| Compound | Symmetry | Case | Theory | Remark | Surface energy [J/m2] | expt. |
|---|---|---|---|---|---|---|
| (11-20)-oriented Al2NP surface | R3m | 5.2 Å thin film | PBE | doubtful: it includes the strain energy of another functional's geometry | 0.77 | - |
| (110)-oriented MnFe surface | Pm-3m | 5.9 Å thin film | LDA | - | 3.62 | - |
| Mg2Pb | Fm-3m | (111) surface, 15.9 Å film | PBEsol | - | 0.45 | - |
| (010)-oriented GeSi2N4 surface | P21/m | 4.4 Å thin film | revPBE | doubtful: it includes the strain energy of another functional's geometry | 2.32 | - |
| (11-20)-oriented Pd2AuSn2 surface | P3m1 | 4.4 Å thin film | PET-MAD-S 1.6 (machine-learned potential) | - | 0.84 | - |
| (010)-oriented Li2PdO2 surface | Immm | 3.8 Å thin film | PBE | - | 0.60 | - |
| (110)-oriented W surface | Im-3m | 8.9 Å thin film | LDA | doubtful: it includes the strain energy of another functional's geometry | 3.67 | W (Im-3m): mean surface energy 3 J/m² |
| Ti2NbN3 | Immm | (001) surface, 9.2 Å film | PBE | - | 2.38 | - |
| (010)-oriented Sc2AlIn3N6 surface | C2/m | 4.8 Å thin film | LDA | - | 2.29 | - |
| (11-20)-oriented InGaAlAs3 surface | P3m1 | 4.2 Å thin film | SevenNet-l3i5 (machine-learned potential) | - | 0.43 | - |
| (10-10)-oriented hcp Sr surface | P63/mmc | 10.8 Å thin film | r2SCAN+D4 | doubtful: it includes the strain energy of another functional's geometry | 0.40 | - |
| (11-20)-oriented WC-type WN surface | - | 11.5 Å thin film | SevenNet-l3i5 (machine-learned potential) | - | 1.64 | - |
| (010)-oriented PdNiGeSi surface | Pmc21 | 18.2 Å thin film | PBE | - | 1.42 | - |
| (10-11)-oriented Ba2N surface | R-3m | 10.1 Å thin film | AM05 | - | 0.45 | - |
| (001)-oriented C54 TiSi2 surface | - | 10.7 Å thin film | r²SCAN | doubtful: it includes the strain energy of another functional's geometry | 2.02 | - |
| atokite (Pd3Sn) | - | (111) surface, 9.3 Å thin film | r²SCAN | doubtful: it includes the strain energy of another functional's geometry | 1.29 | - |
| (11-20)-oriented MgZnO2 surface | R3m | 6.5 Å thin film | LDA | doubtful: it includes the strain energy of another functional's geometry | 1.35 | - |
| TiPtSi | Pnma | (010) surface, 9.5 Å film | r²SCAN | - | 2.42 | - |
| (110)-oriented cubic TiC surface | - | 4.6 Å thin film | PBE | doubtful: it includes the strain energy of another functional's geometry | 3.69 | TiC (Fm-3m): mean surface energy 1.19 J/m² (polycrystal) |
| (010)-oriented NiCu5 surface | C2/m | 11.3 Å thin film | PBE | doubtful: it includes the strain energy of another functional's geometry | 1.57 | - |
| příbramite (CuSbSe2) | Pnma | (010) surface, 6.1 Å film | PET-MAD-S 1.6 (machine-learned potential) | - | 0.32 | - |
| (001)-oriented rocksalt HfN surface | - | 9.0 Å thin film | PBE | doubtful: it includes the strain energy of another functional's geometry | 1.49 | - |
| (010)-oriented Nb2W3 surface | Fmmm | 4.5 Å thin film | r²SCAN | doubtful: it includes the strain energy of another functional's geometry | 2.96 | - |
| (100)-oriented BaClBr surface | P4/nmm | 9.9 Å thin film | PBEsol | doubtful: it includes the strain energy of another functional's geometry | 0.28 | - |
| (110)-oriented zincblende InSb surface | F-43m | 9.2 Å thin film | PBEsol | - | 0.44 | - |
| Li2AuAlAs2 | R3m | (11-20) surface, 4.3 Å film | RPBE | doubtful: it includes the strain energy of another functional's geometry | 0.21 | - |
| (101)-oriented BaCr2As2 surface | I4/mmm | 11.5 Å thin film | PBEsol | not the ground state | 1.09 | - |
| (110)-oriented rocksalt TiN surface | Fm-3m | 6.0 Å thin film | PBEsol | - | 3.05 | - |
| (001)-oriented Co surface | Fm-3m | 8.8 Å thin film | MEAM (force field) | - | 2.28 | Co (Fm-3m): mean surface energy 1.95 J/m² (solid-vapour, near melting point) |
| TiAl2 | Cmmm | (010) surface, 12.1 Å film | PBEsol | doubtful: it includes the strain energy of another functional's geometry | 1.76 | - |
| (001)-oriented CaBi2 surface | Cmcm | 9.1 Å thin film | AM05 | - | 0.58 | - |
| (110)-oriented Si2SnGe surface | P4/mmm | 10.9 Å thin film | r²SCAN | doubtful: it includes the strain energy of another functional's geometry | 0.44 | - |